LDA run on rhombohedral Ti3W2 (space group R-3m) finished: formation energy = 0.0 eV/atom
HSE06+BSE run on hexagonal CsRbLa2O4 (space group P-6m2) finished: refractive index at 589 nm with excitons = 2.057